{"compound": "reaction SnF2(NH2)2(g) → SnF(NH2)2(g) + F(g)", "method": "PBE0-D3(BJ)//ωB97X-D3(BJ)", "remark": "not checked against measurements", "bond dissociation energy at 0 K [eV]": 4.69}